{"compound": "tetragonal HfSnO₄", "space_group": "P4̄2₁m, No. 113", "method": "GGA-PBE", "volume [Å³ per atom]": 13}
{"compound": "In₃PAsSb", "system": "(100) film, approximately 9 Å in thickness, {100}-oriented with respect to the parent tetragonal axes", "method": "SCAN", "electron affinity [eV]": 4.1}
{"compound": "orthorhombic TiNbP₂(100) surface", "space_group": "Imm2, No. 44", "system": "9.9 Å thin film", "method": "GGA-PBEsol", "density of states within about 0.2 eV of the Fermi level [states/eV per atom]": 0.833}
{"compound": "B2 MgAu(110) surface", "space_group": "Pm3̄m, No. 221", "system": "6.9 Å thin film", "method": "GGA-PBEsol", "surface energy [J/m²]": 1.0}
{"compound": "monoclinic Al₅InN₆", "space_group": "C2/m, No. 12", "method": "PBE0@PBE", "theoretical smallest direct gap [eV]": 5.389}
{"compound": "tetragonal NaCuSe(100) surface", "space_group": "P4/nmm, No. 129", "system": "8.1 Å thin film", "method": "GGA-PBEsol", "theoretical smallest direct gap [eV]": 0.233}
{"compound": "rhombohedral Sc₂CO", "space_group": "R3̄m, No. 166", "method": "GGA-PBEsol", "density of states within about 0.4 eV of the Fermi level [states/eV per atom]": 0.143}
{"compound": "HfZrTi2Ge2Si6", "space_group": "C2", "method": "PET-OMat-S (machine-learned potential)", "volume [Å³ per atom]": 16}
{"compound": "scheelite-type PbWO4", "space_group": "I41/a", "system": "(001) surface, 9.0 Å film", "method": "r²SCAN", "surface energy [J/m²]": 0.4}
{"compound": "Au2SiP2", "space_group": "Cmcm", "method": "r²SCAN", "remark": "doubtful: it includes the strain energy of another functional's geometry", "formation energy [eV per atom]": 0.2}
{"compound": "tetragonal BaAl₄(100) surface", "space_group": "I4/mmm, No. 139", "system": "11.3 Å thin film", "method": "r²SCAN", "remark": "doubtful: it includes the strain energy of another functional's geometry", "surface energy [J/m²]": 0.8}
{"compound": "monoclinic SnSi₃CGe₃", "space_group": "Cm, No. 8", "method": "GGA-PBEsol", "lowest optical phonon at the zone centre (negative if imaginary) [cm⁻¹]": 72.18}
{"compound": "tetragonal MoFeCuMg(110) surface", "space_group": "P4mm, No. 99", "system": "7.5 Å thin film", "method": "GGA-PBE", "net magnetic moment [μB per atom]": 0.6}
{"compound": "Mg2ClBr3", "space_group": "P2/m", "system": "sheet, 2 layers", "method": "HSE06@PBE", "ionization potential [eV]": 8.1}
{"compound": "rhombohedral SrMgSe₂", "space_group": "R3̄m, No. 166", "system": "neutral Se vacancy defect (Vac_Se), -1.5% biaxial strain in the (0001) plane (cubic {111}), 28-atom supercell, referenced to the pure elements", "method": "GGA-PBEsol", "remark": "doubtful", "formation energy [eV]": 4.2}
{"compound": "CdCl2", "system": "Sb substituting for Cd in a sheet, 25% Sb", "method": "HSE06@PBE", "theoretical widest gap near the Fermi level [eV]": 1.878, "theoretical gap between filled and empty levels [eV]": 1.594, "net spin moment of the cell [μB]": 1, "largest spin moment on one atom [μB]": 0.347}
{"compound": "monoclinic LiSbSeS", "space_group": "Pm, No. 6", "method": "r²SCAN", "formation energy [eV per atom]": -0.7}
{"compound": "monoclinic IrCoGeSi(100) surface", "space_group": "P2₁, No. 4", "system": "4.7 Å thin film", "method": "GGA-PBE", "work function [eV]": 4.6}
{"compound": "orthorhombic MoPt₂Si₃", "space_group": "Pmc2₁, No. 26", "system": "neutral antisite Pt on the Mo sublattice (Pt_Mo), calculated in a cell of 24 atoms", "method": "GGA-PBEsol", "mean outward shift of the defect site's first shell of neighbours [Å]": 0.009, "largest shift of a host atom [Å]": 0.195}
{"compound": "alpha-NaS", "system": "Br replacing S (Br_S) (site 2 of 2), Br doping level: 5.56%", "method": "HSE03", "remark": "doubtful", "net spin moment of the cell [μB]": 1}
{"compound": "orthorhombic Mg₆SiSnGe(100) surface", "space_group": "Imm2, No. 44", "system": "9.2 Å thin film", "method": "GGA-PBE", "mean distance to the nearest neighbour [Å]": 2.742, "distance between the film's outermost nuclei [Å]": 7.592, "shortest distance between two atoms [Å]": 2.667}
{"compound": "rhombohedral Li₂Si(112̄0) surface", "space_group": "R3̄m, No. 166", "system": "4.3 Å thin film", "method": "PBE+D3(BJ)", "work function [eV]": 2.9}
{"compound": "SrRh2", "space_group": "Fd-3m", "system": "neutral Sr vacancy, 24-atom cell", "method": "r²SCAN", "mean outward shift of the defect site's first shell of neighbours [Å]": -0.120, "largest shift of a host atom [Å]": 0.132}
{"compound": "WMoSSe3", "space_group": "Pmn21", "system": "sheet, 3 layers", "method": "PBE+D3(BJ)", "theoretical smallest direct gap [eV]": 0.932}